compound  symmetry  case  method  result
monoclinic Zr4S5Te3  Pm  -  optB88-vdW  density of states within about 0.4 eV of the Fermi energy 0.191 states/eV per atom
hexagonal Nb4AlC3  P63/mmc  -  r2SCAN  density of states within about 0.4 eV of the Fermi energy 0.276 states/eV per atom
monoclinic NbPtSe4  P21/m  -  LDA  density of states within about 0.4 eV of the Fermi energy 0.397 states/eV per atom
orthorhombic Ni5AuZn6  Pmmm  -  AM05  density of states within about 0.4 eV of the Fermi energy 0.347 states/eV per atom
Zr2CN  P-3m1  -  r2SCAN  density of states within about 0.4 eV of the Fermi energy 0.222 states/eV per atom
hexagonal Zr2Al3C4  P63/mmc  +2% uniaxial strain along [11-20], other dimensions held  PBE  density of states within about 0.4 eV of the Fermi energy 0.117 states/eV per atom; energy difference ΔE with respect to the unstrained lattice 5.573 meV per atom; longitudinal stress in uniaxial tension (+) or compression (−) 7.498 GPa
tetragonal Re2WMoO12  P4mm  -  PBEsol  density of states within about 0.4 eV of the Fermi energy 0.161 states/eV per atom
HfNbO4  Pc  on the lattice of HfVO4  LDA  density of states within about 0.4 eV of the Fermi energy 0.393 states/eV per atom